When Cd5S3Te2 [C2, monoclinic] is calculated with r2SCAN, the Cd–neighbour distance averaged over the 4 closest atoms is 2.666 Å.
We ran r2SCAN on BeCd3Te4 [Cm, monoclinic] and found that its Cd–neighbour distance averaged over the 4 closest atoms is 2.823 Å.
We ran r2SCAN on MgCdPbSiPAs3 [P1, triclinic] and found that its Cd–neighbour distance averaged over the 4 closest atoms is 2.624 Å.
We ran HSE06 on Cd2SSe [Cm] and found that its Cd–neighbour distance averaged over the 4 closest atoms is 2.606 Å.